DFT results

formula, symmetry, case, method, remark, energy of substitution [eV]
Pb6SSe3Te2, No. 156, "In on the Pb site (InPb) (site 6 of 6), on 1 of 18 sublattice sites", DFT-PBEsol, -, 0.53
aluminum tetraoxycarbide, No. 36, "F on the O site (FO) (site 3 of 3), on 1 of 16 sublattice sites", DFT-PBEsol, -, 2.83
ordered BiSbS0.5Te2.5, No. 8, "Ge on the Sb site (GeSb) (site 1 of 2), on 1 of 6 sublattice sites", DFT (LDA), doubtful: it includes the strain energy of another functional's geometry, 0.35
ordered Ga1.5Al0.5O3, No. 146, "Si on the Al site (SiAl), on 1 of 4 sublattice sites", PET-MAD-S 1.6 (machine-learned potential), -, 1.58
hafnium germanate, No. 15, "Sb on the Hf site (SbHf), on 1 of 4 sublattice sites", DFT (r2SCAN), doubtful: it includes the strain energy of another functional's geometry, 8.82
Pt3S2Se4, P-3m1, "Bi substituting for Pt (next to 6 Se), 1 in 12", r2SCAN+D3(BJ)-ATM, doubtful: it includes the strain energy of another functional's geometry, 1.38
ordered Mg0.5Cd0.5Sn0.5Si0.5O3, No. 146, "Cu on the Mg site (CuMg), on 1 of 4 sublattice sites", MACE-MPA-0 (machine-learned potential), -, 5.05
disilicon dinitride oxide, No. 36, "Al on the Si site (AlSi), on 1 of 12 sublattice sites", DFT-PBEsol, doubtful: it includes the strain energy of another functional's geometry, 1.91